1. Si (Ia-3, No. 206), -0.5% equibiaxial strain in (111): MS1 elastic strain energy 0.660 meV/atom, mean biaxial stress (tension positive) -1.125 GPa
2. In2Ga2PSb3 (P3m1, No. 156), +1.6% axial strain along [0001] at fixed cross-section: r²SCAN+rVV10 elastic strain energy 2.732 meV/atom, tension-positive uniaxial stress 1.833 GPa
3. Cu4SnSiS6 (Cm, No. 8), (001)-plane biaxial strain: -3.6%, cell clamped out of plane: LDA elastic strain energy 32.20 meV/atom, mean biaxial stress (tension positive) -8.701 GPa
4. Zn6TiO8 (Fm-3m), +0.75% uniaxial strain along [111]: PET-OMat-S (machine-learned potential) elastic strain energy 0.299 meV/atom, tension-positive uniaxial stress 1.222 GPa
5. CaMg5As4 (P-3m1), -4.5% biaxial strain in the (10-10) plane, other dimensions held: optB88-vdW elastic strain energy 39.17 meV/atom, mean biaxial stress (tension positive) -6.845 GPa
6. Mg3AlGaSe6 (R3m, No. 160), under uniaxial strain of +1.5% in the [1-100] direction: PET-OMAD-S+D3(BJ) (machine-learned potential) elastic strain energy 0.681 meV/atom, tension-positive uniaxial stress 0.645 GPa
7. Zn2SiGeSe6 (R3, No. 146), under uniaxial strain of -0.75% in the [0001] direction: r²SCAN+D3(BJ) elastic strain energy 0.142 meV/atom, tension-positive uniaxial stress -0.276 GPa
8. CuSnF6 (P-1, No. 2), -4.5% axial strain along [010] at fixed cross-section: CHGNet 0.3.0 (machine-learned potential) elastic strain energy 3.286 meV/atom, tension-positive uniaxial stress -1.695 GPa